Computed values

A neutral vacant selenium site (Va_Se) in CsAuSe2S (space group C2/c, no. 15) (periodic cell with 30 atoms) was studied in r2SCAN+SOC, where its computed max. energy gap near EF equals 1.408 eV and its computed energy separation between the highest filled and lowest empty states equals 1.408 eV.
Within AM05, Fe2Co3Ir7 (space group Cmmm, no. 65) is found to have a computed Eg of 0.00 eV.
Within hybrid DFT (HSE06), a (010) slab of Al5P4As (space group Cm, no. 8) (t_film = 5.8 Å) is found to have an ionization energy of 6.00 eV.
Within SevenNet-l3i5 (machine-learned potential), a scandium dopant on a cobalt site (Sc_Co) in Co2B (space group I4/mcm, no. 140) (1 in every 16 substituted) is found to have an energy of substitution of -0.37 eV.
Within optB86b-vdW+U, a cadmium dopant on a boron site (Cd_B) in Mg3BN3 (space group P4/mmm, no. 123) (1 in every 4 substituted) (remark: doubtful: a missing or small moment may come from starting with too little spin, or none) is found to have a net magnetic moment of the simulation cell (spin only) of 0.017 Bohr magnetons and a max. atomic spin moment ms of 0.002 Bohr magnetons.
Neutral phosphorus on the arsenic site (P_As) (site 2 of 3) in Ga8P5As3 (space group P1, no. 1) (periodic cell with 32 atoms) was studied in DFT (r2SCAN), where its average outward relaxation of the first-neighbor shell around the defect equals -0.060 Å and its maximum displacement of a host atom from its unrelaxed position equals 0.066 Å.
Within HISS, LaTeO4F (space group C2/m) is found to have an effective mass of electrons of 0.84 m0.
A gallium dopant on a silicon site (Ga_Si) (6-fold site) in Zr10Si7 (space group P-31m, no. 162) (1 in every 21 substituted) was studied in BEEF-vdW (remark: doubtful: it includes the strain energy of another functional's geometry), where its energy of substitution equals 1.05 eV.
Within DFT (PBEsol), a sheet of ZrCl is found to have an electronic DOS in a window of about ±0.4 eV centered on the Fermi energy of 0.466 states/eV per atom.
Within vdW-DF3-opt2, Hf3NbS8 (space group P-3m1, no. 164) is found to have an electronic DOS in a window of about ±0.4 eV centered on the Fermi energy of 0.233 states/eV per atom.
A (100) slab of BaZn2Bi2 (space group I4/mmm, no. 139) (t_film = 7.5 Å) was studied in SOGGA (remark: doubtful), where its electronic DOS in a window of about ±0.2 eV centered on the Fermi energy equals 0.331 states/eV per atom.
A (11-20) slab of Cs2PtF6 (space group P-3m1, no. 164) (t_film = 6.2 Å) was studied in DFT (r2SCAN), where its specific surface energy equals 0.33 J/m2.
Within SevenNet-l3i5 (machine-learned potential), a (11-20) slab of Ti4SiC2As (space group P-6m2, no. 187) (t_film = 7.7 Å) is found to have a specific surface energy of 2.04 J/m2.
A neutral vacant indium site (Va_In) (site 6 of 6) in In6Al2N5P3 (space group Cm, no. 8) (32-atom supercell, referenced to the pure elements) was studied in DFT (PBEsol), where its defect formation enthalpy ΔHf equals 5.35 eV.
Within hybrid DFT (HSE06), a cadmium dopant on an indium site (Cd_In) in InGaP2 (space group R-3m, no. 166) (1 in every 8 substituted) is found to have a computed max. energy gap near EF of 0.420 eV and a computed energy separation between the highest filled and lowest empty states of 0.000 eV. Measurements on undoped In0.5Ga0.5P (alloy) find a band gap of 1.99 eV (13 K, direct).
A gallium dopant on an aluminum site (Ga_Al) in Ba2WAlO6 (space group Fm-3m, no. 225) (1 in every 4 substituted) was studied in MS1, where its electronic DOS in a window of about ±0.4 eV centered on the Fermi energy equals 0.471 states/eV per atom.
Within DFT (LDA), the (010) surface of CaRh2B2 (space group Fddd) (6.9 Å film) is found to have a vacuum work function of 4.45 eV.
Within hybrid DFT (HSE06), Mg2Y2Rh4Sn3Si (space group Cm, no. 8) (remark: doubtful: it includes the strain energy of another functional's geometry) is found to have an E_f of -0.87 eV atom⁻¹.
Within DFT (PBEsol), a (10-11) slab of Mg2PbF6 (space group P-31m, no. 162) (t_film = 10.3 Å) is found to have a specific surface energy of 0.46 J/m2.
Within DFT (r2SCAN), a (001) slab of RbSrCl3 (space group Pnma, no. 62) (t_film = 7.6 Å) is found to have an avg. NN distance rNN of 2.907 Å, a z_max − z_min of the slab's atomic positions of 6.329 Å and a separation of the closest pair of atoms of 2.768 Å.
Within r2SCAN+rVV10, Mo3WO8F8 (space group Imm2, no. 44) is found to have a mass per unit volume of 5.013 g/cm³, an avg. NN distance rNN of 1.783 Å, a unit cell dimension a of 5.486 Å, a lattice constant b of 16.35 Å, a c-axis lattice parameter of 5.552 Å and an average nearest-neighbor distance around W (CN = 6) of 1.935 Å.
A (110) slab of AgSnInSe3 (space group Cmcm, no. 63) (t_film = 11.3 Å) was studied in DFT (r2SCAN), where its avg. NN distance rNN equals 2.619 Å, its z_max − z_min of the slab's atomic positions equals 10.83 Å and its separation of the closest pair of atoms equals 2.538 Å.
A two-dimensional crystal of CuAsO2 (space group P-1, no. 2) (1L) was studied in sX-LDA, where its computed Eg equals 3.18 eV.
Within DFT (PBEsol), a (110) slab of Sr3PbTe4 (space group P4/mmm, no. 123) (t_film = 16.4 Å) is found to have an ionization energy of 4.58 eV.